DFT results

We ran DFT-r2SCAN on Rb2NaCaF6 [Fm-3m] (at 3 GPa) and found that its lowest optical phonon frequency at Γ (imaginary shown as negative) is -39.64 cm⁻¹.
When Hf2NbV5S12 [P1] is calculated with DFT-PBEsol, the lowest optical phonon frequency at Γ (imaginary shown as negative) is 68.06 cm⁻¹.
When NbCoP [P-62m] is calculated with MACE-MPA-0 (machine-learned potential), the lowest optical phonon frequency at Γ (imaginary shown as negative) is 148.4 cm⁻¹.
We ran HISS on LaTiIr2Ga [I-4m2] and found that its lowest optical phonon frequency at Γ (imaginary shown as negative) is 85.72 cm⁻¹.